DFT results

compound	symmetry	theory	remark	relative total energy (P4/mmm phase taken as zero) [meV atom⁻¹]
orthorhombic TaIr	Cmcm	RPA@r2SCAN	-	10.16
rhombohedral SrCaTe2	R3m	optB88-vdW	-	61.43
RhPt	Pmmn	RPA@r2SCAN	-	-2.01
tetragonal NiAu3	I4/mmm	HSE06	doubtful: it includes the strain energy of another functional's geometry	36.94
cubic Nb3Ru	Pm-3n	rSCAN	doubtful: it includes the strain energy of another functional's geometry	0.30
Sr2SSe	R-3m	r2SCAN-L	-	-8.50
orthorhombic TaPt	Cmcm	HSE06	doubtful: it includes the strain energy of another functional's geometry	71.02
orthorhombic Nb3In	Cmmm	LDA	doubtful: it includes the strain energy of another functional's geometry	68.71
MgZnO2	R-3m	MACE-MPA-0 (machine-learned potential)	-	8.24
orthorhombic Ta3Ru	Immm	HSE06	doubtful: it includes the strain energy of another functional's geometry	34.43
orthorhombic Ta3In	Cmmm	PET-OMat-S (machine-learned potential)	-	22.72
hexagonal Mg3BN3	-	WC	-	3.16